DFT results

With one-shot HSE06 on r2SCAN+rVV10 orbitals and geometries, we obtain for an unsupported (001) nanosheet comprising 6 cationic layers of orthorhombic Pca21-HfO2 (c as the polar axis, biaxial strain of -1.5%, OH⁻/H⁺ adsorbed on the positive/negative polar surfaces, 1 each per 25 Å²) (remark: not checked against measurements; rough, as the bare film leaves this phase) an energy change from the bare film (per pair of charges put on the faces, taking up H2O, negative if favorable) of -0.170 eV. Calculations on a t-ZrO2 (001) slab in vacuum (P42/nmc, 4 cation layers) (planes indexed using lattice constants 3.6, 3.6, 5.2 Å, after adsorption of 2 H2O on each face of the 26 Å² cell) with one-shot HSE06 on r2SCAN+rVV10 orbitals and geometries (remark: the same calculation in r2SCAN+rVV10 missed its lab check; the film left that phase as it relaxed, and what it became depends on the search) yield an energy change from the bare film (per H2O taken up, negative if favorable) of -1.065 eV. With r2SCAN on r2SCAN+rVV10 geometries, we obtain for an unsupported (001) nanosheet comprising 6 cationic layers of orthorhombic Pca21-Hf0.5Zr0.5O2 (polar axis c, Hf and Zr in alternate planes, with 1 × (O replaced by N on the positive face and O replaced by F on the negative face) per 26 Å² cell) (remark: not checked against measurements; rough, as the bare film leaves this phase) an energy change from the bare film (per pair of charges put on the faces, taking up HF and NH3 and giving off H2O, negative if favorable) of 2.308 eV.